polar orthorhombic (Pca21) ZrO2 with Mg on 9.38% of the cation sites and compensating vacancies on 4.69% of the O sites, 0 GPa, Zr29Mg3O61 quasirandom supercell, single configuration / r2SCAN+rVV10 (remark: a more distorted form of the stress-free polar phase is lower) / ECN of Mg: 5.2 / mean bond length around Mg: 2.082 Å / ECN of Zr: 6.5 / mean bond length around Zr: 2.136 Å / ECN of O: 3.4 / mean bond length around O: 2.133 Å